First-principles data

When the Te-vacancy pair (Te_As–V_Ga) in gallium(III) arsenide (charge 0, spin 1, about C3v symmetry, nucleus: As with 4 Ga at 2.45 to 2.48 Å, 4.12 Å from the atom with the most spin, mean of 6 alike) is calculated with PBEsol on HSE06 geometries (remark: the ground state is unsure; probably depends on the cell's size), the CQ(⁷⁵As) is 10.2 MHz and the ∫(ρ↑ − ρ↓) dV over the atom's Voronoi cell is 0.041 electrons.